Simulation summary

α-cristobalite SiO$_2$(101) with 4.9 F atoms per nm², ligand transfer F* + Si(CH3)3(NMe2) → NMe2* + SiF(CH3)3, which hands NMe2 to a top Si atom (originally bonded to 3 O and 1 F), simulation cell with a 1.63 nm² cross-section parallel to the surface
functional: rev-vdW-DF2//r²SCAN+rVV10
remark: r2SCAN+rVV10 missed its lab check on barriers
activation energy from the adsorbed state: 1.19 eV
transition state energy with respect to the separated reactants: 0.74 eV
energy barrier of the back reaction from the adsorbed products: 1.50 eV
overall energy barrier, desorption included (largest energy rise from any state to any later state): 1.19 eV

aqueous [FeCl2(H2O)4], octahedral, quintet
functional: B3LYP-D4/C-PCM with no outer waters
length of the shortest Fe–Cl bond: 2.380 Å
longest Fe–Cl bond length: 2.442 Å
min. Fe–water bond length: 2.230 Å
longest Fe–O(H2O) bond: 2.239 Å

SiH$_4$ on C-type (bixbyite) Y$_2$O$_3$(111) after fluorination to 3.1 bridging F per square nanometre, 0.52 intact molecules per nm²
functional: r²SCAN+rVV10
remark: not checked against measurements
binding energy to the surface (negative if bound): -0.67 eV

Al substituting for Co at the coincidence interface of Si-terminated CoSi2(111) with Ta-terminated WC-type TaN(0001), Γ = 1/0.86 atoms/nm², 7:12 interface supercell, twisted by 10.9°, TaN lattice strained -2.2% and -2.2%
functional: r2SCAN
remark: this method missed its lab check; an idealized interface, with no sites tried inside the TaN; the conductor would break within itself first
Rice-Wang ΔW$_{sep}$ per solute, solute retained on the cleaved CoSi$_2$ surface (< 0 embrittling): -0.74 eV
W$_{sep}$(segregated) − W$_{sep}$(clean) per unit area, solute on the CoSi$_2$ fracture surface: -0.14 J/m2

H interstitial near the amorphous Al$_2$O$_3$/bixbyite In$_2$O$_3$(001) interface, 7.3 Å into the bixbyite In2O3 from interface 1, bonded to 1 O at charge +1, bonded to 2 In at charge -1
functional: TASK
remark: one site in one model; one charge is only metastable; its depth differs with its charge; the same calculation in HSE06 missed its lab check
+1/0 transition level above the VBM of bixbyite In$_2$O$_3$: 4.87 eV
+1/-1 transition level above the VBM of bixbyite In$_2$O$_3$: 3.26 eV

gas-phase reaction Fe(iPr-fmd)3 → Fe(iPr-fmd)2 + iPr-fmd, iPr-fmd: N,N'-diisopropylformamidinato
functional: a collision-limit estimate on PBE0-D3(BJ)
remark: not checked against measurements; a ground state's spin is unsure
log₁₀ of the upper-bound high-pressure-limit rate coefficient in s⁻¹ at 200 °C: 2.8
log₁₀ of the upper-bound high-pressure-limit rate coefficient in s⁻¹ at 300 °C: 6.2
log₁₀ of the upper-bound high-pressure-limit rate coefficient in s⁻¹ at 400 °C: 8.6

amorphous In-Ga oxide (In:Ga = 1:5), O atom (bonded to 3 Ga; 3.72 Å from the defect) at interstitial H (charge +1; as a hydroxyl; nearest metals Ga at 2.4 Å, Ga at 2.5 Å, In at 2.5 Å, Ga at 2.8 Å and Ga at 2.9 Å)
functional: HSE06 on r²SCAN geometries
remark: such values missed their lab check; a learned potential made the glass
electric quadrupole coupling constant C_Q of the O-17 nucleus: 7.26 MHz

MoSi$_2$ [#139], Au diffusing by the vacancy mechanism, replacing silicon, with a silicon-site vacancy as its partner
functional: optB86b-vdW on r²SCAN geometries
remark: the same calculation in r2SCAN missed its lab check; may not be converged with the cell's size
activation energy for diffusion with a frozen-in vacancy concentration: 0.82 eV

polar dissociation of an isolated IrO$_2$I molecule to IrO$_2$⁻ and I⁺ by electron impact
functional: CCSD(T)//ωB97X-D3(BJ)
remark: not checked against measurements; some of this molecule's thresholds have a large triples correction; includes a large, rough spin-orbit shift
minimum energy thermochemically required for the reaction at 0 K: 9.22 eV

reaction CH$_3$OH* + Cl* → CH$_3$O* + HCl* on the Rh(111) surface
functional: harmonic transition-state theory on RPBE//rev-vdW-DF2
remark: only an estimate, as no saddle converged
log₁₀(k$_1$/s⁻¹), forward step, per site with θ = 1 for each adsorbed reactant, T = 200 °C: -1.4
log₁₀(k$_1$/s⁻¹), forward step, per site with θ = 1 for each adsorbed reactant, T = 300 °C: 1.2
log₁₀(k$_1$/s⁻¹), forward step, per site with θ = 1 for each adsorbed reactant, T = 400 °C: 3.0
300 °C reverse rate constant per site at unit coverages, log10(k/s⁻¹): 10.7

a shorted capacitor of wurtzite Al0.67Sc0.33N (0001) between TiN(001) electrodes, 8 cation planes thick, ordered alloy with zigzag chains of the rarer cation, rock-salt TiN strained to fit the film, abrupt single-domain model, planes counted from the interface that the polarization points away from
functional: r²SCAN+rVV10
remark: not checked against measurements; the electrode is strained by up to 5.6%
Bader charge averaged over the cations in cation plane 7: 2.22 e
Bader charge averaged over the cations in cation plane 8: 2.14 e

ZnMe2 adsorbed on fluorinated bixbyite In2O3(111), with 10.1 F per nm², 0.56 intact molecules per nm²
functional: r²SCAN+rVV10
remark: the gap nearly closes, so it's sensitive to the cell and method; one of several forms of this termination; at best metastable, as a reacted form is lower in r2SCAN+rVV10
shortest adsorbate–surface Zn–F distance: 1.91 Å
maximum change in Zn–C bond length upon adsorption: 0.192 Å
maximum change in C–H bond length upon adsorption: -0.010 Å